Task: estimate the r2SCAN meta-GGA result for Al$_2$SnO$_5$ (P2/m, #10) (temperature: 1000, phases: crystal).
Answer: volume of the crystal at 1000 K, by ab initio dynamics 13.21 Å³ per atom